Computed values

monoclinic hafnium triselenide (P21/m, #11); LDA; computed minimum vertical band gap 0.530 eV
monoclinic Ga2Al2NP3 (C2, #5); mBJ; average electron effective mass 0.28 m_0
tetragonal ordered Cd0.5Zn0.5Te (P-4m2, #115); TM; E_f -0.3 eV per atom
SrPd4In (F-43m); GGA-PBEsol; E_f -0.5 eV per atom